Simulation summary

Task: estimate the r2SCAN+rVV10 result for ordered SiI0.5Cl0.5 [P3m1].
Answer: magnetic moment 0.00 μB/atom

Task: estimate the r2SCAN+rVV10 result for AlGaK2Si2 [P-6m2].
Answer: magnetic moment 0.00 μB/atom

Q: What does r2SCAN+rVV10 give for ScSrSbTe [P4/mmm]?
A: The magnetic moment is 0.00 μB/atom.

Q: What does DFT (r2SCAN) give for Heusler InAu2Th?
A: The magnetic moment is 0.00 μB/atom.

Q: What does DFT (r2SCAN) give for SnO2 [I4/m]?
A: The magnetic moment is 0.00 μB/atom.

Q: What does DFT (r2SCAN) give for NbON [I4_1md]?
A: The magnetic moment is 0.00 μB/atom.

Task: estimate the DFT (r2SCAN) result for Pd5B2 [C2/c].
Answer: magnetic moment 0.00 μB/atom

Q: What does DFT (r2SCAN) give for ThNaTeF3 [P3m1]?
A: The magnetic moment is 0.00 μB/atom.

Q: What does DFT (r2SCAN) give for Sr3Cu2Sc2O5S2 [I4/mmm]?
A: The magnetic moment is 0.00 μB/atom.

Task: estimate the rev-vdW-DF2 result for rhombohedral CuI [R-3m].
Answer: magnetic moment 0.00 μB/atom

Task: estimate the DFT (r2SCAN) result for InYSb2O8 [P2].
Answer: magnetic moment 0.00 μB/atom

Q: What does hybrid DFT (HSE06) give for cubic elpasolite YNaCs2F6?
A: The magnetic moment is 0.00 μB/atom.